{"compound": "Ti(OiPr)4 adsorbed on bare GaAs(110)", "system": "molecular adsorbate, areal density 0.55 nm⁻²", "method": "HSE06-D3//r2SCAN+rVV10", "remark": "the same calculation in r2SCAN+rVV10 missed its lab check", "energy of adsorption, negative when adsorption is favorable [eV]": -2.12}
{"compound": "In-Ga-Zn oxide (amorphous, 2:3:1 metal atomic ratio)", "system": "Ga atom (bonded to 4 O; 2.62 Å from the defect) at interstitial H (charge -1; as H on metal; nearest metals In at 2.0 Å, In at 2.0 Å, Ga at 2.6 Å, Zn at 3.2 Å and In at 3.3 Å)", "method": "HSE06 on r2SCAN geometries", "remark": "such values missed their lab check; a learned potential made the glass; usually not the lowest form at this charge", "gallium-71 quadrupolar coupling C_Q [MHz]": -17.5}
{"compound": "a single W adatom on Ta(110) with Mo in a quarter of its top layer", "method": "RPBE", "remark": "not checked against measurements; the added element's arrangement is assumed", "minimum activation energy for surface diffusion by hopping [eV]": 1.273, "activation energy for adatom exchange with a surface atom [eV]": 1.860}
{"compound": "(0001) face of beta-Si3N4 carrying 6.0 NH2 sites and 6.0 NH sites per nm²", "system": "band of the antisymmetric C-H stretch of CH3 bonded to N (the lower in wavenumber of 2 such; 2 modes per cell) at the reacting site before the step N-Hf(NH2)(NEtMe)2* + NH3 → N-Hf(NH2)2(NEtMe)* + HNEtMe (earlier: Hf(NEtMe)4 binds at N-H and loses NEtMe as HNEtMe, then NH3 replaces the grafted group's NEtMe with NH2, releasing HNEtMe), 1.5 nm² surface cell", "method": "PBEsol", "remark": "such values missed their lab check in r2SCAN+rVV10", "intensity-weighted band center in the harmonic approximation [cm⁻¹]": 2873}